Computed values

At the LAK on r²SCAN+rVV10 geometries level, P-doped 2H-WSe2 (P63/mmc) with 2.08% of Se sites substituted (6.7×10²⁰ cm⁻³) (bulk layered crystal, periodic array of neutral dopants, at the undoped r2SCAN+rVV10 lattice, no spin-orbit coupling) (remark: not checked against measurements) shows a relative band velocity at E_F (doped/undoped, with the dopant-array band-folding correction) of 0.95, an unfolded spectral weight at the Fermi wave vector k_F of 79 %, a proportion of the band's wavefunction weight on P sites at E = E_F of 5.5 % and a pre-doping band weight on the replaced atom at E_F of 0.5 %.

According to HSE06 on r²SCAN geometries, H-doped anatase TiO2 (I41/amd) with 3.12% of the O sites substituted (1.8×10²¹ cm⁻³) (periodic array of neutral dopants, at the undoped r2SCAN lattice, no spin-orbit coupling) (remark: not checked against measurements) has a relative band velocity at E_F (doped/undoped, with the dopant-array band-folding correction) of 0.94, an unfolded spectral weight at the Fermi wave vector k_F of 95 %, a proportion of the band's wavefunction weight on H sites at E = E_F of 0.0 % and a pre-doping band weight on the replaced atom at E_F of 0.1 %.

At the DFT (r2SCAN) level, Cd-substituted AlSb (F-43m, Al-site dopant fraction 6.25%, dopant concentration 1.1×10²¹ cm⁻³) (periodic array of neutral dopants, at the undoped r2SCAN+rVV10 lattice, no spin-orbit coupling) (remark: not checked against measurements) shows a relative band velocity at E_F (doped/undoped, with the dopant-array band-folding correction) of 0.98, an unfolded spectral weight at the Fermi wave vector k_F of 73 %, a proportion of the band's wavefunction weight on Cd sites at E = E_F of 4.6 % and a pre-doping band weight on the replaced atom at E_F of 0.9 %.

At the TASK on r²SCAN+rVV10 geometries level, Te-doped 2H-WS2 (P63/mmc, 6.25% of S sites substituted, 2.3×10²¹ cm⁻³) (bulk layered crystal, periodic array of neutral dopants, at the undoped r2SCAN+rVV10 lattice, no spin-orbit coupling) (remark: not checked against measurements) shows a conduction-band velocity normalised to the undoped value, after correction for supercell folding, at the energy to which one electron per dopant would fill the band of 1.13, an unfolded CB spectral weight at E_F assuming 1 e⁻ per dopant of 81 %, a relative Te weight in conduction-band states at the one-electron-per-dopant filling level of 2.4 % and a contribution of the replaced host atom to the conduction band before doping, at the Fermi level for one electron per dopant of 2.6 %.

At the r²SCAN on r²SCAN+rVV10 geometries level, O-doped 2H-MoTe2 (P63/mmc, 6.25% of Te sites substituted, 1.6×10²¹ cm⁻³) (bulk layered crystal, periodic array of neutral dopants, at the undoped r2SCAN+rVV10 lattice, no spin-orbit coupling) (remark: not checked against measurements) shows a conduction-band velocity normalised to the undoped value, after correction for supercell folding, at the energy to which one electron per dopant would fill the band of 0.66, an unfolded CB spectral weight at E_F assuming 1 e⁻ per dopant of 74 %, a relative O weight in conduction-band states at the one-electron-per-dopant filling level of 1.3 % and a contribution of the replaced host atom to the conduction band before doping, at the Fermi level for one electron per dopant of 1.0 %.

According to TASK on r²SCAN geometries, Tl-substituted In2O3 (Ia-3, 1.56% of In atoms replaced, dopant density 4.8×10²⁰ cm⁻³) (periodic array of neutral dopants, site beside 6 O, at the undoped r2SCAN lattice, site symmetry 2, no spin-orbit coupling) (remark: not checked against measurements; another form is close in energy, and other methods may prefer it) has a conduction-band velocity normalised to the undoped value, after correction for supercell folding, at the energy to which one electron per dopant would fill the band of 0.95, an unfolded CB spectral weight at E_F assuming 1 e⁻ per dopant of 90 %, a relative Tl weight in conduction-band states at the one-electron-per-dopant filling level of 7.9 % and a contribution of the replaced host atom to the conduction band before doping, at the Fermi level for one electron per dopant of 0.9 %.

According to LAK on r²SCAN geometries, I_S-doped wurtzite CdS (P63mc, 1.39% of S sites, 2.8×10²⁰ cm⁻³) (periodic array of neutral dopants, at the undoped r2SCAN+rVV10 lattice, no spin-orbit coupling) (remark: not checked against measurements) has a relative band velocity at E_F (doped/undoped, with the dopant-array band-folding correction) of 1, an unfolded spectral weight at the Fermi wave vector k_F of 99 %, a proportion of the band's wavefunction weight on I sites at E = E_F of 0.6 % and a pre-doping band weight on the replaced atom at E_F of 0.7 %.

According to DFT (r2SCAN), Zn-site-doped InGaZnO4 (R3m, W/(W + Zn) = 6.25 at.%, N_W = 7.7×10²⁰ cm⁻³) (crystal with Ga and Zn in separate layers, periodic array of neutral dopants, at the undoped r2SCAN lattice, site symmetry 3m, no spin-orbit coupling) (remark: not checked against measurements) has a relative band velocity at E_F (doped/undoped, with the dopant-array band-folding correction) of 1, an unfolded spectral weight at the Fermi wave vector k_F of 98 %, a proportion of the band's wavefunction weight on W sites at E = E_F of 1.0 % and a pre-doping band weight on the replaced atom at E_F of 0.5 %.

According to TASK on r²SCAN geometries, GaAlAs2 (P-4m2) with Te on 6.25% of the As sites (1.4×10²¹ cm⁻³) (ordered alloy, periodic array of neutral dopants, at the undoped r2SCAN lattice, no spin-orbit coupling) (remark: not checked against measurements) has a relative band velocity at E_F (doped/undoped, with the dopant-array band-folding correction) of 1, an unfolded spectral weight at the Fermi wave vector k_F of 98 %, a proportion of the band's wavefunction weight on Te sites at E = E_F of 4.2 % and a pre-doping band weight on the replaced atom at E_F of 2.5 %.

At the LAK on r²SCAN geometries level, β-phase Ga2O3 (C2/m) doped on Ga sites to La/(La + Ga) = 1.67 at.% (6.3×10²⁰ La atoms/cm³) (periodic array of neutral dopants, site beside 6 O, at the undoped r2SCAN lattice, no spin-orbit coupling) (remark: not checked against measurements) shows a conduction-band velocity normalised to the undoped value, after correction for supercell folding, at the energy to which one electron per dopant would fill the band of 0.99, an unfolded CB spectral weight at E_F assuming 1 e⁻ per dopant of 96 %, a relative La weight in conduction-band states at the one-electron-per-dopant filling level of 0.2 % and a contribution of the replaced host atom to the conduction band before doping, at the Fermi level for one electron per dopant of 0.9 %.

At the TASK on r²SCAN geometries level, Se-substituted BAs (F-43m, As-site dopant fraction 6.25%, dopant concentration 2.3×10²¹ cm⁻³) (periodic array of neutral dopants, at the undoped r2SCAN lattice, no spin-orbit coupling) (remark: not checked against measurements) shows a relative band velocity at E_F (doped/undoped, with the dopant-array band-folding correction) of 0.98, an unfolded spectral weight at the Fermi wave vector k_F of 91 %, a proportion of the band's wavefunction weight on Se sites at E = E_F of 8.3 % and a pre-doping band weight on the replaced atom at E_F of 3.5 %.

According to TASK on r²SCAN geometries, SnO2 (P42/mnm) doped on the O site at an atomic ratio I/(I+O) of 2.08% (1.1×10²¹ cm⁻³) (periodic array of neutral dopants, at the undoped r2SCAN lattice, site symmetry m, no spin-orbit coupling) (remark: not checked against measurements; another form is close in energy, and other methods may prefer it) has a relative band velocity at E_F (doped/undoped, with the dopant-array band-folding correction) of 1, an unfolded spectral weight at the Fermi wave vector k_F of 90 %, a proportion of the band's wavefunction weight on I sites at E = E_F of 2.7 % and a pre-doping band weight on the replaced atom at E_F of 0.9 %.

According to TASK on r²SCAN geometries, CdTe (F-43m) with Al on 6.25% of the Cd sites (9.0×10²⁰ cm⁻³) (periodic array of neutral dopants, at the undoped r2SCAN+rVV10 lattice, no spin-orbit coupling) (remark: not checked against measurements) has a relative band velocity at E_F (doped/undoped, with the dopant-array band-folding correction) of 0.98, an unfolded spectral weight at the Fermi wave vector k_F of 94 %, a proportion of the band's wavefunction weight on Al sites at E = E_F of 4.1 % and a pre-doping band weight on the replaced atom at E_F of 3.6 %.

At the r²SCAN on r²SCAN+rVV10 geometries level, Tc-doped 2H-MoTe2 (P63/mmc) with 4.17% of Mo sites substituted (5.4×10²⁰ cm⁻³) (bulk layered crystal, periodic array of neutral dopants, at the undoped r2SCAN+rVV10 lattice, site symmetry mm2, no spin-orbit coupling) (remark: not checked against measurements; another form is close in energy, and other methods may prefer it) shows a conduction-band velocity normalised to the undoped value, after correction for supercell folding, at the energy to which one electron per dopant would fill the band of 0.91, an unfolded CB spectral weight at E_F assuming 1 e⁻ per dopant of 78 %, a relative Tc weight in conduction-band states at the one-electron-per-dopant filling level of 10 % and a contribution of the replaced host atom to the conduction band before doping, at the Fermi level for one electron per dopant of 3.1 %.

At the TASK on r²SCAN geometries level, F-43m GaSb containing 2.7×10²⁰ cm⁻³ of C_Ga defects (1.56% of Ga sites) (periodic array of neutral dopants, at the undoped r2SCAN+rVV10 lattice, no spin-orbit coupling) (remark: not checked against measurements) shows a conduction-band velocity normalised to the undoped value, after correction for supercell folding, at the energy to which one electron per dopant would fill the band of 0.82, an unfolded CB spectral weight at E_F assuming 1 e⁻ per dopant of 86 %, a relative C weight in conduction-band states at the one-electron-per-dopant filling level of 2.3 % and a contribution of the replaced host atom to the conduction band before doping, at the Fermi level for one electron per dopant of 0.8 %.

At the LAK on r²SCAN geometries level, α-Ga2O3 (R-3c) with Cl on 4.17% of the O sites (2.6×10²¹ cm⁻³) (periodic array of neutral dopants, at the undoped r2SCAN lattice, no spin-orbit coupling) (remark: not checked against measurements) shows a relative band velocity at E_F (doped/undoped, with the dopant-array band-folding correction) of 0.97, an unfolded spectral weight at the Fermi wave vector k_F of 95 %, a proportion of the band's wavefunction weight on Cl sites at E = E_F of 2.0 % and a pre-doping band weight on the replaced atom at E_F of 2.0 %.

According to DFT (r2SCAN), ZnO (P63mc) at a doping level of 2.6×10²¹ cm⁻³ (6.25% substitution of Zn by Pb) (periodic array of neutral dopants, at the undoped r2SCAN lattice, no spin-orbit coupling) (remark: not checked against measurements) has a conduction-band velocity normalised to the undoped value, after correction for supercell folding, at the energy to which one electron per dopant would fill the band of 0.89, an unfolded CB spectral weight at E_F assuming 1 e⁻ per dopant of 61 %, a relative Pb weight in conduction-band states at the one-electron-per-dopant filling level of 9.3 % and a contribution of the replaced host atom to the conduction band before doping, at the Fermi level for one electron per dopant of 2.6 %.

According to TASK on r²SCAN geometries, GaAlAs2 (P-4m2) with a substitutional Be concentration of 6.8×10²⁰/cm³ (6.25% of Al lattice sites) (ordered alloy, periodic array of neutral dopants, at the undoped r2SCAN lattice, no spin-orbit coupling) (remark: not checked against measurements) has a relative band velocity at E_F (doped/undoped, with the dopant-array band-folding correction) of 1, an unfolded spectral weight at the Fermi wave vector k_F of 98 %, a proportion of the band's wavefunction weight on Be sites at E = E_F of 0.8 % and a pre-doping band weight on the replaced atom at E_F of 0.5 %.

At the TASK on r²SCAN geometries level, α-Ga2O3:Ce (R-3c) with Ce_Ga on 6.25% of Ga sites, 2.6×10²¹ cm⁻³ (periodic array of neutral dopants, at the undoped r2SCAN lattice, no spin-orbit coupling) (remark: not checked against measurements; dopant states pin the Fermi level, so the carrier count is an estimate) shows a conduction-band velocity normalised to the undoped value, after correction for supercell folding, at the energy to which one electron per dopant would fill the band of 0.92, an unfolded CB spectral weight at E_F assuming 1 e⁻ per dopant of 68 %, a relative Ce weight in conduction-band states at the one-electron-per-dopant filling level of 14 % and a contribution of the replaced host atom to the conduction band before doping, at the Fermi level for one electron per dopant of 3.3 %.